First-principles data

compound	symmetry	method	remark	formation energy [eV/atom]
trigonal ordered AlAs0.5Sb0.5	P3m1	PBE+D2	doubtful: it includes the strain energy of another functional's geometry	-0.25
BiSb3SeTe5	Cm	MACE-MPA-0+D3(BJ) (machine-learned potential)	-	-0.13
orthorhombic CdS5	Pmn2_1	PET-OMat-S (machine-learned potential)	doubtful: it includes the strain energy of another functional's geometry	0.02
tetragonal Ge3NbO8	P-4m2	DFT (PBE)	doubtful: it includes the strain energy of another functional's geometry	-1.69